Calculated properties

| Formula | Symmetry | System | Theory | Remark | Result |
|---|---|---|---|---|---|
| bare Ru(0001) | - | (1,3-cyclohexadiene)(p-cymene)ruthenium adsorbed on a full inhibitor layer of bis(dimethylamino)dimethylsilane (bound by SiMe2(NMe2)2 → SiC6H17N2* + ½ H2; 1.9 per nm²), less one molecule per cell,, 1.57 nm² cell, gas at 10 Pa | transition-state theory on r2SCAN+rVV10 | not checked against measurements; it binds more strongly between the inhibitors; rates may be too high at low temperature; with estimated vibrations | base-10 logarithm of the equilibrium fractional coverage of the intact adsorbate at 250 °C, without reactions -2.1 |
| BaRu3Sn6 | Cmcm | r2SCAN structure, axes c < a < b | HSE06 + Boltzmann transport with a constant mean free path | not checked against measurements | transverse ordinary magnetoresistance Δρ/ρ0 (three-axis mean, B × mean free path = 100 T·nm) 2.2 %; transverse ordinary magnetoresistance Δρ/ρ0 (three-axis mean, B × mean free path = 1000 T·nm) 76 %; longitudinal orbital MR (three-axis average, field × mean free path = 100 T nm) 0.63 %; longitudinal orbital MR (three-axis average, field × mean free path = 1000 T nm) 13 % |
| isolated neutral Ge–Se atom pair | - | lowest electronic state found, relative to the separate atoms | scalar-relativistic Hartree-Fock | not checked against measurements | pair interaction energy at an interatomic distance of 2 Å -2.512 eV |
| Si(100)-(2×1), with one OH and one H on each dimer, and every OH on the same side of the row | - | band of the bend of OH bonded to Si (3 modes per cell) at the reacting site before the step O-H* + HfCl4 → O-HfCl3* + HCl, 1.2 nm² cell | rev-vdW-DF2 | not checked against measurements | per-cell infrared absorption intensity for light polarized normal to the surface 85 km/mol |